Computed values

rhombohedral NiGaGe2O6 (R3)
functional: r²SCAN
formation energy: -1.56 eV/atom

tetragonal PtLi8 (I4/mmm)
functional: r²SCAN
formation energy: -0.19 eV/atom

monoclinic Ag2Sb2MnSe6 (C2/c)
functional: r²SCAN
formation energy: -0.33 eV/atom

rhombohedral PdAuSn6 (R-3)
functional: r2SCAN+rVV10
remark: doubtful: it includes the strain energy of another functional's geometry
formation energy: -0.08 eV/atom

rhombohedral Na2LiWO3Cl3 (R3)
functional: GGA-PBEsol
formation energy: -1.86 eV/atom

Ba2Ag4InSn3 (P-4m2)
functional: PET-OMAD-S (machine-learned potential)
formation energy: -0.40 eV/atom

tetragonal TiNi2Pt (P4/mmm)
functional: RPA@r2SCAN
remark: doubtful: it includes the strain energy of another functional's geometry
formation energy: -0.63 eV/atom

tetragonal Cu3BiSe4 (I-42m)
functional: vdW-DF-cx
remark: doubtful: it includes the strain energy of another functional's geometry
formation energy: -0.05 eV/atom

orthorhombic Ta6CP5 (Amm2)
functional: GGA-PBEsol
formation energy: -0.32 eV/atom

monoclinic ZnWSe4 (P2/c)
functional: GGA-PBEsol
formation energy: -0.19 eV/atom

tetragonal ordered K0.6Na0.4Br (I4/mmm)
functional: MACE-MPA-0 (machine-learned potential)
formation energy: -1.78 eV/atom

orthorhombic Cu10Au2In3Bi (Pmmm)
functional: GGA-PBEsol
formation energy: 0.06 eV/atom

Ge4OF6 (R3)
functional: rev-vdW-DF2
formation energy: -1.99 eV/atom

trigonal SbSeBr (P3m1), P3m1 order with 38% unlike pairs
functional: HSE06+D3(BJ)
remark: doubtful: it includes the strain energy of another functional's geometry
formation energy: -0.50 eV/atom

orthorhombic LiGe6 (Cmcm)
functional: PET-OMat-S (machine-learned potential)
formation energy: 0.03 eV/atom

tetragonal Rb2Sc2Bi2S (I4/mmm)
functional: r2SCAN-L
remark: doubtful: it includes the strain energy of another functional's geometry
formation energy: -1.08 eV/atom

rhombohedral In7NAs6 (R3m)
functional: PET-OMat-S (machine-learned potential)
formation energy: -0.10 eV/atom

hexagonal WRh3 (P6_3/mmc)
functional: GGA-PBEsol
formation energy: -0.30 eV/atom

orthorhombic TaRh5 (Cmmm)
functional: SCAN+rVV10
formation energy: -0.43 eV/atom

tetragonal Ba4Bi2O (I4mm)
functional: r²SCAN
formation energy: -1.72 eV/atom

rhombohedral Pb4SO7 (R3)
functional: r²SCAN
remark: doubtful: it includes the strain energy of another functional's geometry
formation energy: -0.75 eV/atom
measured: Pb4SO7 (phase not stated): formation enthalpy -388.8 kcal/mol, or -1.405 eV/atom (298 K)

rhombohedral C5P4 (R3c)
functional: PET-MAD-S 1.6+D3(BJ) (machine-learned potential)
formation energy: 1.19 eV/atom

ZrTaNi2Ge4 (P4mm)
functional: GGA-PBEsol
formation energy: -0.50 eV/atom

tetragonal Al2SiO (I-42d)
functional: RPA@r2SCAN
formation energy: -1.02 eV/atom

hexagonal Zr3NbSb2As2 (P-6m2)
functional: SevenNet-0 (machine-learned potential)
formation energy: -0.79 eV/atom

monoclinic Sn2BiAsSe2S3 (Cm)
functional: SG4
formation energy: -0.28 eV/atom

monoclinic Ba2SiTeSe3 (P2_1/m)
functional: r²SCAN
formation energy: -1.62 eV/atom

cubic PdSi2 (Fm-3m)
functional: HSE
remark: doubtful: it includes the strain energy of another functional's geometry
formation energy: -0.22 eV/atom

monoclinic Sr2LaTaO6 (C2/m)
functional: SCAN
remark: doubtful: it includes the strain energy of another functional's geometry
formation energy: -3.42 eV/atom

tetragonal Nb5CoZn4 (P4/mmm)
functional: GGA-PBEsol
formation energy: -0.08 eV/atom

tetragonal BaLaTi2O6 (P4/mmm)
functional: rSCAN
remark: doubtful: it includes the strain energy of another functional's geometry
formation energy: -3.56 eV/atom

tetragonal Ta2B (I4/mcm)
functional: vdW-DF3-opt2
remark: doubtful: it includes the strain energy of another functional's geometry
formation energy: -0.53 eV/atom